First-principles data

- Rh(111) (clean surface), Ga atom (in a molecule with no bond to the surface; bonded to 3 C) of intact adsorbed GaEt3, adsorbed at an areal density of 1.01/nm²: r²SCAN ΔSCF on r²SCAN+rVV10 geometries (remark: not checked against measurements; at best metastable, as a reacted form is lower) initial-state part of the Ga 2p3/2 shift (relative to Ga bonded to 3 C in gaseous GaEt3, after adding the adsorbate-free surface's work function) 1.66 eV